Computed values

gaseous B(vinyl)Cl2 (name: dichloro(vinyl)borane) was studied in B2GP-PLYP-D3(BJ)//ωB97X-D3(BJ) (remark: not checked against measurements), where its vertical ionization energy equals 10.77 eV, its adiabatic ionization energy equals 10.19 eV, its vertical electron affinity equals 0.28 eV, its adiabatic electron affinity equals 0.62 eV and its anion vertical detachment energy equals 0.80 eV.